Simulation summary

Calculations on the reaction CH2CHCCH* → CHCHCCH* + H* on Si-terminated hexagonal MoSi2(10-11) with harmonic transition-state theory on RPBE//rev-vdW-DF2 (remark: a much lower path may exist) yield a 200 °C forward rate constant, log10(k/s⁻¹) of 0.6, a 300 °C forward rate constant, log10(k/s⁻¹) of 2.8, a 400 °C forward rate constant, log10(k/s⁻¹) of 4.3, a log10 of the site-normalized backward rate constant in s⁻¹ at unit coverages, 300 °C of 4.2 and a log10 γ at 300 °C, γ = reaction probability per gas-surface collision of 0.0.
Calculations on a single oxygen vacancy near the interface between (100)-oriented orthorhombic Hf₀.₅Zr₀.₅O₂ and the amorphous SiO₂ beneath it (5.7 Å into the amorphous SiO2 from interface 1, at a site bonded to 2 Si) with HSE06 (remark: one site in one model; this method missed its lab check) yield an A_iso(29Si) of the atom with the highest spin population, q = +1 of -1077.8 MHz.
Calculations on Mo(CH₃C(O)CHC(CH₂)O)* → Mo* + CH₃C(O)CHC(CH₂)O* on Mo(111) with optB88-vdW//rev-vdW-DF2 (remark: this method puts whole depositions too far uphill) yield a reaction energy with each species adsorbed separately of 0.06 eV.
With r²SCAN on r²SCAN+rVV10 geometries, we obtain for a Cl atom (in ClMoO2; bonded to Mo; accepting an H bond from O) of the adsorbed product of the step O-H* + MoO2Cl2 → O-MoO2Cl* + HCl on amorphous HfO2 with 6.7 OH per nm² (coverage 0.84 per nm²) (remark: one small patch, and a learned potential made the glass; the product may have lower forms) a Cl Bader charge (ground state) of -0.63 e, a final-state partial charge on Cl from Bader analysis, including the charge of the core hole of 0.06 e and a ΔN_Bader of the adsorbate (core-hole state minus ground state, overestimates charge transfer) of 0.22.
Calculations on the gas-phase dissociative electron attachment e⁻ + GeMe(OH)2 → Ge(OH)2 + CH3⁻ with CCSD(T)//ωB97X-D3(BJ) (remark: not checked against measurements) yield an E_th (thermochemical, 0 K) of 0.91 eV.
With HSE06, we obtain for the point defect Co_Zn in ZnO (in its lowest form at each charge) (remark: not checked against measurements) a formation energy relative to the unstrained crystal at -1.5% hydrostatic volume strain, defect charge 0 of 3 meV, a formation energy relative to the unstrained crystal at +1.5% hydrostatic volume strain, defect charge 0 of -3 meV, a change in defect formation energy at -2% biaxial strain in the (001) plane for charge state 0 of 5 meV, a change in defect formation energy at +2% biaxial strain in the (001) plane for charge state 0 of -8 meV, an E_form(ε = -1%) − E_form(ε = 0), uniaxial σ ∥ [100], q = 0, lowest-energy orientation of 1 meV and an E_form(ε = +1%) − E_form(ε = 0), uniaxial σ ∥ [100], q = 0, lowest-energy orientation of -1 meV.
With r²SCAN+rVV10, we obtain for lanthanum-doped wurtzite GaN (8.33% of cation sites) ((0001) film at -3% biaxial strain, one quasi-random Ga44La4N48 cell) an effective coordination number (ECN) of Ga of 4.0, a mean bond length of gallium atoms of 1.930 Å, an effective coordination number (ECN) of La of 4.0, a mean bond length of lanthanum atoms of 2.294 Å, an effective coordination number (ECN) of N of 3.8 and a mean bond length of nitrogen atoms of 1.935 Å.
With transition-state theory on optB88-vdW//r²SCAN+rVV10, we obtain for the reaction Hf(NMe2)4 → C8H23HfN4* + H* (by C-H scission; Hf(NMe2)4 = tetrakis(dimethylamido)hafnium) at a full inhibitor layer of hexamethyldisilazane (bound by SiMe3(NHSiMe3) → Si2C6H18N* + ½ H2; 2.0 per nm²) on bare W(110) surface (1.48 nm² cell, gas at 10 Pa) (remark: not checked against measurements; a product has no bond to the surface, and might desorb; an unconfirmed saddle; assumes that the H is carried off; the inhibitors move aside, over an unknown barrier; with estimated vibrations) a lg(r_net / s⁻¹) per site, competing pathways excluded, T = 150 °C of -10.6, a lg(r_net / s⁻¹) per site, competing pathways excluded, T = 250 °C of -9.9 and a lg(r_net / s⁻¹) per site, competing pathways excluded, T = 350 °C of -9.4.